Computed values

DFT-PBEsol gives δ-TiCu an in-plane ρλ product of 4.721 10⁻¹⁶ Ω m² and a c-axis resistivity scaling figure of merit (ρ<sub>0λ</sub>) of 7.673 10⁻¹⁶ Ω m².
DFT-r2SCAN predicts that Mo2AsP (P-6m2) (on the lattice of Ta2AsP) has an in-plane ρλ product of 14.18 10⁻¹⁶ Ω m² and a c-axis resistivity scaling figure of merit (ρ<sub>0λ</sub>) of 9.674 10⁻¹⁶ Ω m².